First-principles data

compound  case  functional  remark  electric quadrupole coupling constant C_Q of the O-17 nucleus [MHz]
a-InZnO (In:Zn = 1:1)  O atom (bonded to 2 In and 2 Zn; 3.34 Å from the defect) at an O vacancy holding two H (charge +2; as one H on metal and a hydroxyl; the missing O was bonded to 3 In and 1 Zn; nearest metals Zn at 1.9 Å, In at 2.2 Å, In at 2.2 Å, In at 2.7 Å and Zn at 3.3 Å)  HSE06 on r²SCAN geometries  such values missed their lab check; a learned potential made the glass; the structure isn't a minimum in HSE06  -2.87